First-principles data

Calculations on Be2CdZnTe4 (P3m1, #156) with GGA-PBEsol yield a compression modulus of 51 GPa.
Calculations on CaCu2Zn3 (P6/mmm, #191) with PET-OMAD-S (machine-learned potential) yield a compression modulus of 85 GPa.
With PET-OMat-S (machine-learned potential), we obtain for TaNbVN3 (P3) a compression modulus of 282 GPa.
With HSE12, we obtain for MgScZr (P3m1, #156) a compression modulus of 60 GPa.
Calculations on Ca2AgSb (Fm-3m) with GGA-PBEsol yield a compression modulus of 46 GPa.
Calculations on Hg5Se2Te3 (R3m, #160) with MACE-MPA-0+D3(BJ) (machine-learned potential) yield a compression modulus of 40 GPa.
With r²SCAN, we obtain for NiAs-type ScTe (P63/mmc) a compression modulus of 66 GPa.
With GGA-PBEsol, we obtain for InGa3PSbAs2 (Pmm2, #25) a compression modulus of 63 GPa.
With PET-OMAD-S (machine-learned potential), we obtain for Zr2InZn (P4/mmm, #123) a compression modulus of 100 GPa.
With GGA-PBEsol, we obtain for CoAsTe (Pmn21, #31) a compression modulus of 125 GPa.
Calculations on Au2CdGeTe4 (I-42m, #121) with GGA-PBEsol yield a compression modulus of 52 GPa.
With PET-OMat-S (machine-learned potential), we obtain for PtRh4Au4 (I4/mmm, #139) a compression modulus of 174 GPa.
Calculations on NaAsSe2 (R-3m, #166) with vdW-DF-cx yield a compression modulus of 41 GPa.
Calculations on In6NbSbTe4 (C2/m) with GGA-PBEsol yield a compression modulus of 43 GPa.
Calculations on Sc2SSeTe (P21/m, #11) with rVV10 yield a compression modulus of 33 GPa.
With HSE, we obtain for Ba3MgN (Pm-3m, #221) a compression modulus of 28 GPa.